Calculated properties

LAK run on PSSc2 (P4/mmm) (remark: doubtful: it includes the strain energy of another functional's geometry) finished: energy of mixing from ScS and ScP in the Fm-3m structure = -59.31 meV/atom